Simulation summary

beta-Ga<sub>2</sub>O<sub>3</sub> [No. 12], nearest-neighbor Ge<sub>Ga</sub>–H<sub>i</sub> pair by PBE0 → transition level above valence band (+2/0) 4.15 eV
monoclinic HfO<sub>2</sub>, nearest-neighbor F<sub>O</sub>–Sr<sub>Hf</sub> pair by PBE0 → binding energy (positive if they attract) (F_O(+1) + Sr_Hf(-2) → F_O–Sr_Hf(-1)) 1.01 eV